Task: estimate the r²SCAN result for a Ga atom (with a share of the trapped electrons; neighbours O at 1.90, 1.96 and 2.08 Å; nearest metal In at 2.66 Å; 1.69 Å from the defect) at an O vacancy holding one H (charge -1; as H on metal; the missing O was bonded to 1 In and 2 Ga; nearest metals Ga at 1.7 Å, In at 1.9 Å, Ga at 2.1 Å, Ga at 3.1 Å and Ga at 3.6 Å) in a-InGaO (In:Ga = 1:5) (remark: a learned potential made the glass; metals trap two of the electrons, and in HSE06 such forms are almost never as stable as charge +1).
Answer: increase in s-electron count within the atomic sphere relative to the same atom without the defect 0.21

Task: estimate the r²SCAN result for a nearest-neighbor Y(Zr)–C(O) pair in baddeleyite (ZrO2) (charge +2, at a 3-fold site of O, C1 symmetry, local vibrational mode: the 2nd highest of 2, mainly a stretch of O-C) (remark: its lab check passed, but had no case like this).
Answer: change in harmonic wavenumber when the defect's carbon-12 atom is replaced by carbon-13 -22.5 cm⁻¹ and harmonic wavenumber shift Δν for ¹⁸O-for-¹⁶O substitution at one oxygen atom 1.41 Å from the defect's carbon -15.4 cm⁻¹